According to r2SCAN, CsMg2Hg2As3 (space group No. 47) has a density of 6.111 g/cm^3, a mean distance to the closest neighbouring atom of 2.836 angstrom, a unit-cell edge length a of 4.463 angstrom, a unit-cell edge length b of 4.485 angstrom, a length of lattice vector c of 10.96 angstrom and an avg. NN distance at the Hg site (4 neighbors) of 2.765 angstrom.

According to r2SCAN, CaMnTeSO8 (space group No. 156) has a density of 3.659 g/cm^3, a mean distance to the closest neighbouring atom of 1.746 angstrom, a unit-cell edge length a of 5.498 angstrom, a length of lattice vector c of 6.634 angstrom and an avg. NN distance at the Mn site (6 neighbors) of 2.146 angstrom.